- SiH3CH3 adsorbed on Si-terminated C49-TiSi2(021) (axes a < c < b): detailed balance with unit sticking on optB88-vdW//rev-vdW-DF2 (remark: the same calculation in rev-vdW-DF2 missed its lab check on binding energies) log10 of the rate constant for desorption in s⁻¹ at 200 °C 12.3, log10 of the rate constant for desorption in s⁻¹ at 300 °C 12.8, log10 of the rate constant for desorption in s⁻¹ at 400 °C 13.1
- O-vacancy defect in an a-Ga-Zn-O film composition of Ga:Zn = 2:1 (atomic), number of atoms: 168, sample index: 7: DD-PBE0 (remark: a learned potential made the glass; not checked against measurements; corrected for the glass's own relaxation) energy of the conduction band minimum relative to the (+2/0) transition level, between each charge state's most favourable site 0.51 eV